DFT results

DFT (LDA) run on hexagonal CoGeW (P-62m, hexagonal), (10-10) surface, 20.7 Å thick layer finished: theoretical band gap = 0.00 eV
DFT-HSE06 run on Rh2AgSn2, (100) film, about 11 Å thick (on the ordered crystal's own axes), with Ir for the outermost Rh finished: theoretical band gap = 0.00 eV
MS0 run on Sc2SiSe (Cmcm) finished: theoretical band gap = 0.00 eV
DFT-r2SCAN run on monoclinic CaGe2O9Sn2 (C2, monoclinic) finished: theoretical band gap = 2.91 eV